## rhombohedral Ti$_3$Si$_4$C$_7$ in #160
r2SCAN+D3(BJ) results
remark: doubtful
mean electron mass: 0.79 m_e

## rhombohedral ZnGePAs in #160
PET-OMat-S (machine-learned potential) results
remark: without LO-TO splitting
top optical phonon: 356 cm-1

## rhombohedral InGa$_4$Sb$_5$ in #160, under 1.5 GPa pressure
PBEsol results
volume: 28.9 Å³/atom

## tetragonal Ni$_5$Cd in #123
r2SCAN+SOC results
net moment: 0.52 μB/atom

## Nb3CrC4 in Pm-3m
HSE06 results
net moment: 0.29 μB/atom

## Zr2Cu4SiGe3 in Amm2
PBEsol results
remark: doubtful: it relaxed to a cell whose proportions differ from the given one's by over 8%
volume: 14.9 Å³/atom

## monoclinic LiNaZnS$_2$ in #15
r2SCAN results
remark: without LO-TO splitting
top optical phonon: 399 cm-1

## monoclinic Tl$_4$InBr$_3$I$_2$ in #12
LDA results
calculated band gap: 1.21 eV

## monoclinic KRbLaYTe$_3$S in #6
r2SCAN+rVV10 results
energy of formation: -1.82 eV/atom

## monoclinic Sc$_2$NbVO$_7$ in #8
PBEsol results
volume: 13.2 Å³/atom

## Ga5NP4 in Imm2
r2SCAN results
volume: 18.2 Å³/atom

## La2Pd2GeAs in P-6m2
PET-OMAD-S (machine-learned potential) results
bulk modulus: 91 GPa